Simulation summary

At the r2SCAN+U level, the (01-12) surface of CaZrMo(PO4)3 [R3c] shows a surface formation energy of 0.93 J/m2.

According to r2SCAN+rVV10, the (100) surface of ScZr2Si2 [P4/mbm] has a surface formation energy of 2.09 J/m2.